Computed values

r2SCAN gives rhombohedral Ce1 Ga8 Pd3 [R-3m, no. 166] a magnetization of 0.058 T and a degree of spin polarisation at the Fermi energy of 18 %.
r2SCAN predicts that rhombohedral Fe2 La2 Ni15 [R-3m, no. 166] has a magnetization of 0.63 T and a degree of spin polarisation at the Fermi energy of -63 %.
r2SCAN predicts that hexagonal B2 Gd1 Ir3 [P6/mmm, no. 191] has a magnetization of 1.06 T and a degree of spin polarisation at the Fermi energy of 11 %.
r2SCAN gives Ba6IrCu [R-3] a magnetization of 0.018 T and a degree of spin polarisation at the Fermi energy of -12 %.
r2SCAN gives MnNi5 [P-62m] a magnetization of 1.23 T and a degree of spin polarisation at the Fermi energy of -67 %.
r2SCAN gives rhombohedral Co3 Cu1 Sc2 [R-3m, no. 166] a magnetization of 0.47 T and a degree of spin polarisation at the Fermi energy of 2 %.
r²SCAN+U gives rhombohedral Ca1 F6 W1 [R-3, no. 148] a magnetization of 0.18 T.
r2SCAN gives orthorhombic Co1 Pa1 Rb1 S3 [Cmcm, no. 63] a magnetization of 0.080 T and a degree of spin polarisation at the Fermi energy of -100 %.